| Formula | Space group | Theory | Result |
|---|---|---|---|
| TiV2N3 | Immm | r2SCAN | maximum atomic magnetic moment μ<sub>max</sub> 1.30 μB; magnetic polarization J 0.00 T; abs((N_↑ − N_↓)/(N_↑ + N_↓)) at E<sub>F</sub> 0.00 %; energy of the lowest non-ferromagnetic order relative to the ferromagnetic state -200 meV per magnetic atom |
| K<sub>2</sub>MgO<sub>2</sub> | Ibam | r2SCAN | modulus of rigidity 16 GPa; modulus of elasticity in tension 44 GPa |
| Mn<sub>5</sub>Si (201) surface | C2/m | r2SCAN | work function φ 3.9 eV |
| BaLaFeHfO6 | Pc | HSE06 | formation enthalpy -3.1 eV/atom |